Within SevenNet-l3i5 (machine-learned potential), RbW₂O₆ (Fm3̄m) (+1.5% biaxial strain parallel to (001)) is found to have a volume of 14.1 Å³/atom.
LiICl2 (R-3m) was studied in MACE-MPA-0 (machine-learned potential) (remark: without LO-TO splitting), where its highest optical phonon frequency at Γ equals 437 cm^-1.
Within PET-OMat-S (machine-learned potential), Mn2AlSb (P21) (remark: without LO-TO splitting) is found to have a highest optical phonon frequency at Γ of 335 cm^-1.
Within revPBE+D3(BJ), Li₂BaMgP₂O₈ (P3̄) is found to have a me* of 0.49 m_0.
Within DFT-PBEsol, In₂Al₅AsSb₄P₂ (Cm) (uniaxially strained by +0.5% along [100]) is found to have a cell parameter a of 18.48 angstrom, a cell parameter along the b axis of 4.221 angstrom, a unit cell dimension c of 10.38 angstrom, a density of 4.376 g/cm3, a mean nearest-neighbor separation of 2.525 angstrom and a minimum first-shell distance around P of 2.397 angstrom.
B1 LiH was studied in DFT (LDA), where its calculated energy gap equals 2.54 eV.
CoIr2Si6 (P-3m1) (+1% uniaxial strain along [1-100]) was studied in DFT-PBE, where its cell parameter a equals 3.984 angstrom, its unit cell dimension c equals 9.772 angstrom, its density equals 7.624 g/cm3, its mean nearest-neighbor separation equals 2.389 angstrom, its minimum first-shell distance around Si equals 2.294 angstrom and its maximum distance from Si to its first-shell neighbors equals 2.952 angstrom.
NaAg3I4 (P-43m) (+1.5% biaxial strain in the (001) plane, other dimensions held) was studied in HSE06@PBE, where its calculated direct band gap equals 2.866 eV.
When Mg0.5Zn0.5O (alloy) is measured, the band gap is 4.5 eV (film, metastable solid solution). MgZnO2 (P4/mmm) was studied in GW (G0W0@PBE), where its calculated energy gap equals 3.38 eV.
Within DFT-r2SCAN, Cs2LiLaF6 (Fm-3m) is found to have a lowest zone-centre optic mode frequency (negative when imaginary) of 73.72 cm^-1.
Within PBE0@PBE, SrAl2ZrO6 (R32) (on the lattice of BaAl2ZrO6) is found to have a calculated direct band gap of 6.024 eV.
Within PBE+D3(BJ), SbVP₂Cl₂ (P6̄m2) (cell parameters taken from SbVP₂Br₂) is found to have a calculated energy gap of 0.00 eV.
ordered InAs₀.₆Sb₀.₄ (I4̄m2) (-0.8% biaxial strain parallel to (001)) was studied in MACE-MPA-0 (machine-learned potential), where its volume equals 32.0 Å³/atom.
Within r²SCAN+SOC, MoReS₃Se (P3m1) (+0.5% biaxial strain parallel to (0001)) is found to have a density of states within about 0.2 eV of the Fermi energy of 0.423 states/eV per atom.
Within DFT (LDA), Pt₃Se₄Te₂ (P3m1) (+2% biaxial strain parallel to (0001)) is found to have a density of states within about 0.2 eV of the Fermi energy of 0.320 states/eV per atom, a strain-induced change in total energy of 9.436 meV atom⁻¹ and a mean in-plane stress (negative in compression) of 3.737 GPa.
Within PET-OMat-S (machine-learned potential), Cd₃S₂Se (P3m1) is found to have a volume of 27.4 Å³/atom.
PbSrZr2O6 (Amm2) was studied in DFT-PBE (remark: doubtful), where its hole conductivity effective mass (directional harmonic mean) equals 1.579 m_0.
CoNiCu (Imm2) was studied in EAM (force field) (remark: without LO-TO splitting), where its highest optical phonon frequency at Γ equals 266 cm^-1.
AuGaBi₂ (P3m1) was studied in PET-OMat-S (machine-learned potential) (remark: without LO-TO splitting), where its highest optical phonon frequency at Γ equals 156 cm^-1.
Na2CuF4 (P21/c) (+1.5% biaxial strain in the (100) plane, other dimensions held) was studied in DFT-PBEsol (remark: doubtful), where its me* equals 4.53 m_0.
Within GW (G0W0@PBE), HfPtS₂Se₂ (P3̄m1) is found to have a calculated energy gap of 0.55 eV.
Within DFT-PBEsol, ScInAlN₃ (I4mm) (+1% biaxial strain parallel to (001)) is found to have a volume of 11.0 Å³/atom.
Within DFT-PBE, NbSiC₂ (P3m1) (+1.6% biaxial (0001) strain at constant perpendicular cell length) is found to have a density of states within about 0.4 eV of the Fermi energy of 0.359 states/eV per atom, a strain-induced change in total energy of 8.367 meV atom⁻¹ and a mean in-plane stress (negative in compression) of 6.722 GPa.
PtNiSi (F4̄3m) (at 10 GPa) was studied in rSCAN, where its density of states within about 0.2 eV of the Fermi energy equals 0.535 states/eV per atom and its average electron speed at the Fermi level equals 7.511 10⁵ m/s.